Simulation summary

Compound; Symmetry; Case; Functional; Result
Ca2Lu2S5; Amm2, no. 38; -; r2SCAN+rVV10; volume 22.8 Å³ per atom
Mg3Nb4O13; P-1; no spin; DFT-r2SCAN; volume 13.4 Å³ per atom
PdRhZn2; Fm-3m, no. 225; -; DFT-r2SCAN; net magnetic moment 0.00 μB per atom
AgLiMnS2; I212121, no. 24; -; BEEF-vdW; theoretical least direct gap 1.86 eV